Calculated properties

crystal	space group	case	functional	result
Al3IrSc3Ge2	P-62m	iridium-193 Mössbauer spectra	r2SCAN	Ir isomer shift relative to Ir metal 1.01 mm/s
PtIrSr	Imma	iridium-193 Mössbauer spectra	r2SCAN	Ir isomer shift relative to Ir metal 0.88 mm/s
IrNa2K2O4	P2_1/c	iridium-193 Mössbauer spectra	r2SCAN	Ir isomer shift relative to Ir metal 1.78 mm/s
IrAuBr4	C2/c	iridium-193 Mössbauer spectra	r²SCAN+rVV10	Ir isomer shift relative to Ir metal -1.75 mm/s
SnGaIrSr	R3m	iridium-193 Mössbauer spectra	r2SCAN	Ir isomer shift relative to Ir metal 0.26 mm/s
Ir2Rh3Sr2B4	Fmmm	iridium-193 Mössbauer spectra	r2SCAN	Ir isomer shift relative to Ir metal 0.94 mm/s
IrBaB	Cmce	iridium-193 Mössbauer spectra	r2SCAN	Ir isomer shift relative to Ir metal 1.81 mm/s
In3IrMgLa	Pmma	iridium-193 Mössbauer spectra	r2SCAN	Ir isomer shift relative to Ir metal -0.02 mm/s
IrSc2	Pnma	iridium-193 Mössbauer spectra	r2SCAN	Ir isomer shift relative to Ir metal 2.70 mm/s
IrY3Ca	P2_1/m	iridium-193 Mössbauer spectra	r2SCAN	Ir isomer shift relative to Ir metal 2.67 mm/s
IrTiBa	P4/nmm	iridium-193 Mössbauer spectra	r2SCAN	Ir isomer shift relative to Ir metal 3.08 mm/s
Ir2NiCr2	C2/m	iridium-193 Mössbauer spectra	r2SCAN	Ir isomer shift relative to Ir metal 1.10 mm/s
Pt3IrSc2Ge4	P-4m2	iridium-193 Mössbauer spectra	r2SCAN	Ir isomer shift relative to Ir metal -0.64 mm/s
IrZr4N2	Cmcm	iridium-193 Mössbauer spectra	r2SCAN	Ir isomer shift relative to Ir metal 2.37 mm/s
IrMoTa2	Fm-3m	iridium-193 Mössbauer spectra	r2SCAN	Ir isomer shift relative to Ir metal 1.11 mm/s; Ir Mössbauer ΔEQ 0.00 mm/s
Ca2Co2RhIr2B4	Fmmm	193Ir Mössbauer spectrum	r2SCAN	Ir isomer shift relative to Ir metal 1.11 mm/s
Ba8IrPd3	C222	193Ir Mössbauer spectrum	r2SCAN	Ir isomer shift relative to Ir metal 3.14 mm/s
Y2NiIrB2N2	P-4m2	193Ir Mössbauer spectrum	r2SCAN	Ir isomer shift relative to Ir metal 1.12 mm/s
IrRhMgO6	P-31c	iridium-193 Mössbauer spectra	r2SCAN	Ir isomer shift relative to Ir metal 0.40 mm/s
Pd2IrSb6	P-31m	iridium-193 Mössbauer spectra	r2SCAN	Ir isomer shift relative to Ir metal -0.66 mm/s
Tb6IrBr10	P-1	193Ir Mössbauer spectrum	r²SCAN+rVV10	Ir isomer shift relative to Ir metal 3.57 mm/s
ZnIrFeTa	F-43m	iridium-193 Mössbauer spectra	r2SCAN	Ir isomer shift relative to Ir metal 1.08 mm/s
Ag3IrCl6F2	C2/m	193Ir Mössbauer spectrum	r2SCAN	Ir isomer shift relative to Ir metal -1.22 mm/s
Ir3La8	R-3	iridium-193 Mössbauer spectra	r2SCAN	Ir isomer shift relative to Ir metal 3.24 mm/s